According to LAK on r2SCAN geometries, an O atom (bonded to 3 In and 1 Ga at 1.88 to 2.56 Å) in amorphous In-Ga oxide (In:Ga = 1:1) (defect-free, quenched sample 7) (remark: such values missed their lab check; a learned potential made the glass) has a quadrupole coupling C_Q of ¹⁷O of 3.54 MHz. According to DFT (r2SCAN), an O atom (bonded to 3 Ga; 2.90 Å from the defect) at an O vacancy holding one H (charge -1; as H on metal; the missing O was bonded to 3 Ga; nearest metals Ga at 1.8 Å, Ga at 1.8 Å, Ga at 1.9 Å, Zn at 3.6 Å and Ga at 3.6 Å) in amorphous Ga-Zn-O with Ga:Zn = 5:1 (remark: such values missed their lab check; a learned potential made the glass; metals trap two of the electrons) has a quadrupole coupling C_Q of ¹⁷O of 6.27 MHz and a field-gradient asymmetry η of 0.46.